Calculated properties

DD-PBE0 on HSE06 geometries predicts that C on Si's site next to interstitial C in diamond cubic Si in Fd-3m (charge -1, spin 1/2, about C2v symmetry, nucleus: Si with 4 Si at 2.35 to 2.36 Å, 9.24 Å from the atom with the most spin, mean of 4 alike) (remark: rough, as it's sensitive to the k-mesh; the isotropic part lacks core polarization) has a ²⁹Si Fermi contact term of -5.42 MHz and a ²⁹Si dipolar hyperfine coupling T (A∥ = a_iso + 2T) of -0.15 MHz. HSE06 gives interstitial carbon paired with a hydrogen interstitial defect in 4H-CSi (4H polytype, charge 0, spin 1/2, about Cs symmetry, nucleus: Si with 4 C at 1.81 to 1.89 Å, 2.59 Å from the atom with the most spin, mean of 2 alike) (remark: the isotropic part lacks core polarization) a ²⁹Si Fermi contact term of -86.4 MHz and a ²⁹Si dipolar hyperfine coupling T (A∥ = a_iso + 2T) of -7.14 MHz.